Computed values

Calculations on K3EuBi2S6 (space group C2/m) with r2SCAN meta-GGA yield a formation energy of -1.3 eV per atom. Calculations on Zr2VS2Se4 (space group P3m1) with rVV10 yield a formation energy of -1.2 eV per atom. With HSE06 hybrid DFT, we obtain for ZnGaAlSeTe3 (space group P1) a formation energy of -0.6 eV per atom. With r²SCAN+SOC, we obtain for Cd3ZnS4 (space group R3m) (remark: doubtful: it includes the strain energy of another functional's geometry) a formation energy of -0.8 eV per atom. With HSE06 hybrid DFT, we obtain for UCdNAs (space group R-3m) (remark: doubtful: it includes the strain energy of another functional's geometry) a formation energy of -0.9 eV per atom. Calculations on Mo2Nb2CN3 (space group Pmm2) with SCAN (remark: doubtful: it includes the strain energy of another functional's geometry) yield a formation energy of -0.9 eV per atom. With PET-OMat-S (machine-learned potential), we obtain for BaCaAgAuBi2 (space group C2/m) a formation energy of -0.7 eV per atom. Calculations on Li2AcBS4 (space group I-42m) with r²SCAN+D3(BJ)-ATM yield a formation energy of -1.6 eV per atom. With PET-OMat-S (machine-learned potential), we obtain for Ti2CS (space group R3m) a formation energy of -1.2 eV per atom. With r2SCAN meta-GGA, we obtain for ZrVSb (space group I4/mmm) a formation energy of -0.5 eV per atom. With HSE06 hybrid DFT, we obtain for YInW2O8 (space group P-3m1) a formation energy of -2.4 eV per atom. With MS1, we obtain for Cd3Hg3Se2S4 (space group Cm) (remark: doubtful: it includes the strain energy of another functional's geometry) a formation energy of -0.4 eV per atom.